DFT results

crystal  symmetry  method  result
WO2I2  Imm2  r2SCAN+D4  theoretical smallest valence-to-conduction band separation at the same k-point 0.47 eV
barium monogermanide  Cmcm, #63  r2SCAN+rVV10, from the Fermi surface  average Drude plasma frequency 1.80 eV
Cu3AlO2 (copper aluminum oxide)  P-3m1, #164  rev-vdW-DF2  formation energy from the elements -1.39 eV/atom
Y2Rh3Ge  R-3m  r²SCAN  theoretical band gap 0.00 eV
Mn2PbAs2  P-3m1  HSE  theoretical smallest valence-to-conduction band separation at the same k-point 1.34 eV
B2 InPd  -  r2SCAN, from the optical spectrum  Drude plasma energy ħω_p 8.00 eV
cadmium orthostannate  Pbam, #55  r²SCAN  magnetization M 0.00 Bohr magnetons per atom
maslovite (PtBiTe)  -  GGA-PBEsol  ξ_clean 544 nm; λ_ep⟨(ħω)²⟩ 57 meV²; Fermi-surface variation of the superconducting energy gap Δ 73 %; clean-limit London penetration depth 62 nm; ω_ln 8.1 meV